DFT results

Q: What does r2SCAN+rVV10 give for Pca2_1 HfO₂:Ce (6.25% of cation sites) with the dopants placed in successive adjacent cation planes perpendicular to the polar phase's c axis (stress-free, Hf30Ce2O64 cell, uniform polarization reversal with the polar and spacer layers swapping roles) (remark: not checked against measurements)?
A: The energy of the reversed state relative to the start, with the dopants left in place is -1.0 meV per formula unit and the spontaneous polarization (half the charge switched along c) is 51.6 μC/cm².

Task: estimate the r²SCAN result for polar orthorhombic (Pca21) HfO₂ with Lu on 12.5% of the cation sites and Ta on 12.5% of the cation sites (stress-free, one quasi-random Hf24Lu4Ta4O64 cell, uniform polarization reversal with the polar and spacer layers swapping roles) (remark: not checked against measurements).
Answer: energy of the reversed state relative to the start, with the dopants left in place -4.9 meV per formula unit and spontaneous polarization (half the charge switched along c) 51.5 μC/cm²

Task: estimate the LDA result for polar orthorhombic (Pca21) HfO₂ with Sc on 3.12% of the cation sites and Nb on 3.12% of the cation sites (stress-free, one quasi-random Hf30ScNbO64 cell, uniform polarization reversal with the polar and spacer layers swapping roles) (remark: not checked against measurements).
Answer: energy of the reversed state relative to the start, with the dopants left in place -0.1 meV per formula unit and spontaneous polarization (half the charge switched along c) 57.1 μC/cm²

Task: estimate the LDA result for HfO₂:Lu (Pca2₁, 6.25% cation-site substitution, 1.56% of O sites vacant for charge balance) (stress-free, one quasi-random Hf30Lu2O63 cell, uniform polarization reversal with the polar and spacer layers swapping roles) (remark: not checked against measurements).
Answer: energy of the reversed state relative to the start, with the dopants left in place 15.4 meV per formula unit and spontaneous polarization (half the charge switched along c) 52.2 μC/cm²

Task: estimate the LDA result for Pca2_1 ZrO₂:(Gd,Ga) with 3.12% Gd and 3.12% Ga on the cation sublattice and 1.56% charge-compensating V_O on the O sublattice (stress-free, one quasi-random Zr30GdGaO63 cell, uniform polarization reversal through the tetragonal structure) (remark: not checked against measurements).
Answer: energy of the reversed state relative to the start, with the dopants left in place 17.7 meV per formula unit and spontaneous polarization (half the charge switched along c) 43.9 μC/cm²

Task: estimate the GGA-PBEsol result for polar orthorhombic (Pca21) Hf0.5Zr0.5O2 with Nb on 12.5% of the cation sites and N on 6.25% of the anion sites (stress-free, one quasi-random Hf14Zr14Nb4O60N4 cell, uniform polarization reversal with the polar and spacer layers swapping roles) (remark: not checked against measurements).
Answer: energy of the reversed state relative to the start, with the dopants left in place 33.2 meV per formula unit and spontaneous polarization (half the charge switched along c) 57.4 μC/cm²

Q: What does r²SCAN give for polar orthorhombic (Pca21) Hf0.5Zr0.5O2 with Mg on 3.12% of the cation sites and compensating vacancies on 1.56% of the O sites ((111) film at +2% biaxial strain, one quasi-random Zr16Hf15MgO63 cell, uniform polarization reversal with the polar and spacer layers swapping roles) (remark: not checked against measurements)?
A: The energy of the reversed state relative to the start, with the dopants left in place is 11.2 meV per formula unit and the spontaneous polarization (half the charge switched along c) is 42.5 μC/cm².

Q: What does LDA give for Hf₀.₂₅Zr₀.₇₅O₂:Ge (Pca2₁, Ge on 6.25% of cation sites) (stress-free, one quasi-random Zr23Hf7Ge2O64 cell, uniform polarization reversal with the polar and spacer layers swapping roles) (remark: not checked against measurements)?
A: The energy of the reversed state relative to the start, with the dopants left in place is 0.6 meV per formula unit and the spontaneous polarization (half the charge switched along c) is 47.8 μC/cm².

Q: What does r²SCAN give for wurtzite Al0.75Sc0.25N with B on 8.33% of the cation sites ((0001) film at 0% biaxial strain, one quasi-random Al32Sc12B4N48 cell, uniform polarization reversal through the layered hexagonal structure) (remark: not checked against measurements)?
A: The energy of the reversed state relative to the start, with the dopants left in place is 12.4 meV per formula unit.

Task: estimate the r²SCAN result for Hf₀.₅Zr₀.₅O₂:Ge (Pca2₁, Ge on 6.25% of cation sites) ((001) film at 0% biaxial strain, one quasi-random Hf15Zr15Ge2O64 cell, uniform polarization reversal with the polar and spacer layers swapping roles) (remark: not checked against measurements).
Answer: energy of the reversed state relative to the start, with the dopants left in place -0.1 meV per formula unit and spontaneous polarization (half the charge switched along c) 41.3 μC/cm²

Task: estimate the GGA-PBEsol result for polar orthorhombic (Pca21) HfO2 with Ca on 3.12% of the cation sites and compensating vacancies on 1.56% of the O sites ((111) film at 0% biaxial strain, one quasi-random Hf31CaO63 cell, uniform polarization reversal with the polar and spacer layers swapping roles) (remark: not checked against measurements).
Answer: energy of the reversed state relative to the start, with the dopants left in place 18.4 meV per formula unit and spontaneous polarization (half the charge switched along c) 50.6 μC/cm²

Q: What does LDA give for HfO₂:La (Pca2₁, 6.25% cation-site substitution, 1.56% of O sites vacant for charge balance) (stress-free, one quasi-random Hf30La2O63 cell, uniform polarization reversal with the polar and spacer layers swapping roles) (remark: not checked against measurements)?
A: The energy of the reversed state relative to the start, with the dopants left in place is 30.4 meV per formula unit and the spontaneous polarization (half the charge switched along c) is 49.7 μC/cm².

Q: What does GGA-PBEsol give for polar orthorhombic (Pca21) HfO2 with Ce on 3.12% of the cation sites (stress-free, one quasi-random Hf31CeO64 cell, uniform polarization reversal with the polar and spacer layers swapping roles) (remark: not checked against measurements)?
A: The energy of the reversed state relative to the start, with the dopants left in place is 0.0 meV per formula unit and the spontaneous polarization (half the charge switched along c) is 53.1 μC/cm².

Task: estimate the r²SCAN result for polar orthorhombic (Pca21) HfO2 with N on 3.12% of the anion sites and compensating vacancies on 1.56% of the O sites (stress-free, Hf32O61N2 cell, uniform polarization reversal with the polar and spacer layers swapping roles) (remark: not checked against measurements).
Answer: energy of the reversed state relative to the start, with the dopants left in place 31.5 meV per formula unit and spontaneous polarization (half the charge switched along c) 50.0 μC/cm²

Task: estimate the GGA-PBEsol result for Hf₀.₅Zr₀.₅O₂:Fe (Pca2₁, 18.8% cation-site substitution, 4.69% of O sites vacant for charge balance) (stress-free, one quasi-random Hf13Zr13Fe6O61 cell, uniform polarization reversal with the polar and spacer layers swapping roles) (remark: not checked against measurements; an electronic state is unsure).
Answer: energy of the reversed state relative to the start, with the dopants left in place 37.1 meV per formula unit and spontaneous polarization (half the charge switched along c) 41.5 μC/cm²

Q: What does r²SCAN give for polar orthorhombic (Pca21) ZrO2 with uncompensated vacancies on 6.25% of the O sites (stress-free, Zr32O60 cell, uniform polarization reversal with the polar and spacer layers swapping roles) (remark: not checked against measurements; an electronic state is unsure; a structure has almost no gap, so the k-mesh may be too coarse)?
A: The energy of the reversed state relative to the start, with the dopants left in place is 32.5 meV per formula unit.

Task: estimate the GGA-PBEsol result for HfO₂:Ce (Pca2₁, Ce on 18.8% of cation sites) (stress-free, one quasi-random Hf26Ce6O64 cell, uniform polarization reversal with the polar and spacer layers swapping roles) (remark: not checked against measurements).
Answer: energy of the reversed state relative to the start, with the dopants left in place 1.3 meV per formula unit and spontaneous polarization (half the charge switched along c) 45.5 μC/cm²

Q: What does LDA give for ZrO₂:Sc (Pca2₁, 6.25% cation-site substitution, 1.56% of O sites vacant for charge balance) ((111) film at -1% biaxial strain, one quasi-random Zr30Sc2O63 cell, uniform polarization reversal through the tetragonal structure) (remark: not checked against measurements)?
A: The energy of the reversed state relative to the start, with the dopants left in place is 2.3 meV per formula unit and the spontaneous polarization (half the charge switched along c) is 53.5 μC/cm².

Task: estimate the LDA result for ferroelectric orthorhombic (Pca2_1) HfO₂ with 1.56% uncompensated oxygen vacancies (per O site) ((001) film at +2% biaxial strain, Hf32O63 cell, uniform polarization reversal through the tetragonal structure) (remark: not checked against measurements; the tetragonal structure is no minimum here, so the path may pass by others).
Answer: energy of the reversed state relative to the start, with the dopants left in place 0.1 meV per formula unit and spontaneous polarization (half the charge switched along c) 51.9 μC/cm²

Q: What does LDA give for polar orthorhombic (Pca21) Hf0.5Zr0.5O2 with Sc on 6.25% of the cation sites and compensating vacancies on 1.56% of the O sites ((001) film at +3% biaxial strain, one quasi-random Hf15Zr15Sc2O63 cell, uniform polarization reversal with the polar and spacer layers swapping roles) (remark: not checked against measurements)?
A: The energy of the reversed state relative to the start, with the dopants left in place is 4.9 meV per formula unit and the spontaneous polarization (half the charge switched along c) is 43.2 μC/cm².

Q: What does LDA give for polar orthorhombic (Pca21) ZrO₂ with In on 6.25% of the cation sites and Nb on 6.25% of the cation sites (stress-free, one quasi-random Zr28In2Nb2O64 cell, uniform polarization reversal with the polar and spacer layers swapping roles) (remark: not checked against measurements)?
A: The energy of the reversed state relative to the start, with the dopants left in place is 1.5 meV per formula unit and the spontaneous polarization (half the charge switched along c) is 56.6 μC/cm².

Q: What does LDA give for HfO₂:Mg (Pca2₁, 3.12% cation-site substitution, 1.56% of O sites vacant for charge balance) ((001) film at -2% biaxial strain, one quasi-random Hf31MgO63 cell, uniform polarization reversal with oxygen crossing the cation planes, through Pbcm) (remark: not checked against measurements)?
A: The energy of the reversed state relative to the start, with the dopants left in place is -0.1 meV per formula unit and the spontaneous polarization (half the charge switched along c) is 66.2 μC/cm².

Q: What does r²SCAN give for polar orthorhombic (Pca21) ZrO2 with Ge on 6.25% of the cation sites ((001) film at +1% biaxial strain, one quasi-random Zr30Ge2O64 cell, uniform polarization reversal through the tetragonal structure) (remark: not checked against measurements; the tetragonal structure is distorted)?
A: The energy of the reversed state relative to the start, with the dopants left in place is 9.4 meV per formula unit and the spontaneous polarization (half the charge switched along c) is 36.0 μC/cm².

Task: estimate the r²SCAN result for wurtzite GaN with Sb on 4.17% of the cation sites (stress-free, one quasi-random Ga46Sb2N48 cell, uniform polarization reversal through the layered hexagonal structure) (remark: not checked against measurements).
Answer: energy of the reversed state relative to the start, with the dopants left in place 0.0 meV per formula unit and spontaneous polarization (half the charge switched along c) 128.0 μC/cm²

Task: estimate the r2SCAN+rVV10 result for Hf₀.₅Zr₀.₅O₂:Ce (Pca2₁, Ce on 12.5% of cation sites) (stress-free, one quasi-random Hf14Zr14Ce4O64 cell, uniform polarization reversal with the polar and spacer layers swapping roles) (remark: not checked against measurements).
Answer: energy of the reversed state relative to the start, with the dopants left in place 5.1 meV per formula unit and spontaneous polarization (half the charge switched along c) 48.4 μC/cm²

Task: estimate the r²SCAN result for HfO₂:Fe (Pca2₁, 12.5% cation-site substitution, 3.12% of O sites vacant for charge balance) (stress-free, one quasi-random Hf28Fe4O62 cell, uniform polarization reversal with the polar and spacer layers swapping roles) (remark: not checked against measurements; an electronic state is unsure).
Answer: energy of the reversed state relative to the start, with the dopants left in place 47.4 meV per formula unit and spontaneous polarization (half the charge switched along c) 43.1 μC/cm²

Task: estimate the LDA result for Hf₀.₅Zr₀.₅O₂:Ce (Pca2₁, Ce on 6.25% of cation sites) ((111) film at +2% biaxial strain, one quasi-random Hf15Zr15Ce2O64 cell, uniform polarization reversal with the polar and spacer layers swapping roles) (remark: not checked against measurements).
Answer: energy of the reversed state relative to the start, with the dopants left in place 0.4 meV per formula unit and spontaneous polarization (half the charge switched along c) 49.2 μC/cm²

Task: estimate the r2SCAN+rVV10 result for ZrO₂:Ti (Pca2₁, Ti on 6.25% of cation sites) ((001) film at +2% biaxial strain, one quasi-random Zr30Ti2O64 cell, uniform polarization reversal through the tetragonal structure) (remark: not checked against measurements; the tetragonal structure is no minimum here, so the path may pass by others).
Answer: energy of the reversed state relative to the start, with the dopants left in place 3.6 meV per formula unit and spontaneous polarization (half the charge switched along c) 41.7 μC/cm²

Task: estimate the GGA-PBEsol result for polar orthorhombic (Pca21) Hf0.5Zr0.5O2 with Lu on 3.12% of the cation sites and Ta on 3.12% of the cation sites (stress-free, one quasi-random Hf15Zr15LuTaO64 cell, uniform polarization reversal with the polar and spacer layers swapping roles) (remark: not checked against measurements).
Answer: energy of the reversed state relative to the start, with the dopants left in place -0.1 meV per formula unit and spontaneous polarization (half the charge switched along c) 54.2 μC/cm²

Task: estimate the r²SCAN result for Pca2_1 Hf₀.₅Zr₀.₅O₂:(Y,Sc) with 6.25% Y and 6.25% Sc on the cation sublattice and 3.12% charge-compensating V_O on the O sublattice (stress-free, one quasi-random Hf14Zr14Y2Sc2O62 cell, uniform polarization reversal through the tetragonal structure) (remark: not checked against measurements; the polar phase is strongly distorted).
Answer: energy of the reversed state relative to the start, with the dopants left in place 13.5 meV per formula unit and spontaneous polarization (half the charge switched along c) 36.6 μC/cm²

Q: What does r²SCAN give for polar orthorhombic (Pca21) HfO₂ with La on 3.12% of the cation sites and Ta on 3.12% of the cation sites (stress-free, one quasi-random Hf30LaTaO64 cell, uniform polarization reversal with the polar and spacer layers swapping roles) (remark: not checked against measurements)?
A: The energy of the reversed state relative to the start, with the dopants left in place is 0.5 meV per formula unit and the spontaneous polarization (half the charge switched along c) is 51.0 μC/cm².

Q: What does LDA give for polar orthorhombic (Pca21) ZrO₂ with Gd on 6.25% of the cation sites and Ta on 6.25% of the cation sites (stress-free, one quasi-random Zr28Gd2Ta2O64 cell, uniform polarization reversal through the tetragonal structure) (remark: not checked against measurements)?
A: The energy of the reversed state relative to the start, with the dopants left in place is -4.0 meV per formula unit and the spontaneous polarization (half the charge switched along c) is 55.6 μC/cm².